First-principles data

GGA-PBEsol predicts that ordered Ta₀.₅Nb₀.₅C [No. 166] (+2.4% isotropic strain within the (0001) plane) has an out-of-plane strain normal to (0001) of -1.755 %.
GGA-PBE gives Fe₈Co₇Ni [No. 123] (at p = 9 GPa) a lattice parameter a of 2.809 Å, a cell parameter along the c axis of 22.37 Å, a density ρ of 8.638 g/cm3, an average nearest-neighbor distance of 2.426 Å, a shortest Co–X distance (X in the first shell) of 2.416 Å and a first-shell Co bond distance (max.) of 2.432 Å.
GGA-PBEsol gives TaSiC2 [Pmm2] a lattice parameter a of 2.585 Å, a lattice constant b of 2.873 Å, a cell parameter along the c axis of 6.164 Å, a density ρ of 8.451 g/cm3 and an average nearest-neighbor distance of 1.814 Å.
r²SCAN predicts that HfTiMo2Si8 [Pm] (-0.8% biaxial strain in the (100) plane) has a lattice parameter a of 7.124 Å, a lattice constant b of 3.500 Å, a cell parameter along the c axis of 7.223 Å, a density ρ of 6.090 g/cm3, an average nearest-neighbor distance of 2.485 Å and a shortest Ti–X distance (X in the first shell) of 2.556 Å.
GGA-PBEsol gives Au₃Si [No. 225] a ΔHf of 0.1 eV atom⁻¹.
PW91 gives B2 TiRu [No. 221] (-1.2% uniaxial deformation along [110]) a N(E) within ~0.2 eV of EF of 0.263 states/eV per atom, a ⟨vF⟩ of 7.003 10⁵ m/s, an E_strain of 1.864 meV atom⁻¹ and an axial stress under uniaxial loading (tensile positive) of -2.952 GPa.
GGA-PBEsol predicts that KScHf₂O₆ [No. 38] has a volume of 14 Å³/atom.
GGA-PBE gives Mn₂AlGa₂ [No. 65] a ΔHf of -0.1 eV atom⁻¹.
SCAN gives ordered NaBr₀.₇₅Cl₀.₂₅ [No. 221] (+2% biaxial (001) strain at constant perpendicular cell length) a harmonic mean of the directional hole effective masses of 1.111 m_0, an E_strain of 0.042 meV atom⁻¹ and an average in-plane stress (tensile positive) of 1.092 GPa.
GGA-PBE predicts that ordered Ge₀.₅Sn₀.₅O₂ [No. 65] has a volume of 11 Å³/atom.
HSE predicts that GaP [No. 107] (at p = 1.5 GPa) has a calculated E_gap of 0.0 eV. In experiments on GaP (phase not stated) at ambient pressure, the band gap is 2.26 eV (indirect, approximate).
GGA-PBE predicts that Nb3Cr2N5 [C2/m] (+3.6% biaxial strain in the (100) plane, other dimensions held) has a N(E) within ~0.2 eV of EF of 0.534 states/eV per atom, a spin polarisation of the electronic states near the Fermi level of 23.07 %, a largest local spin magnetic moment μ_spin of 2.357 μB, an E_strain of 47.67 meV atom⁻¹ and an average in-plane stress (tensile positive) of 18.73 GPa.